Computed values

Task: estimate the OFR2 result for TaSi in Pnma (under uniaxial strain of +0.5% in the [001] direction).
Answer: D(E) averaged from about 0.2 eV below to about 0.2 eV above EF 0.503 states/eV per atom, E(ε) − E(0) 0.372 meV/atom and uniaxial stress (+ tensile, − compressive) 1.678 GPa